DFT results

compound  symmetry  case  method  remark  result
hexagonal GaInO3  -  under biaxial strain of -1% in the (0001) plane  PBEsol  without LO-TO splitting  highest zone-center phonon frequency 646 cm-1
monoclinic Bi2Ir  P2_1/c  -  PBE  -  volume 26.1 Å³/atom